Calculated properties

compound & system & method & remark & isotropic hyperfine coupling A$_{iso}$ of the ⁷³Ge nucleus [MHz] & ⁷³Ge anisotropic hf coupling A$_{aniso}$ (A∥ = A$_{iso}$ + 2A_aniso) [MHz] \\
\hline
Ge & $\mathrm{Vac_{Ge}}$-$\mathrm{As_{Ge}}$ pair, at the measured lattice, charge 0, spin 1/2, about Cs symmetry, nucleus: Ge with 4 Ge at 2.44 to 2.47 Å, 4.19 Å from the atom with the most spin, mean of 2 alike & DD-PBE0 on HSE06 geometries & probably depends on the cell's size; sensitive to the k-mesh; rough, as it's sensitive to the k-mesh; the isotropic part lacks core polarization & -5.70 & -2.17 \\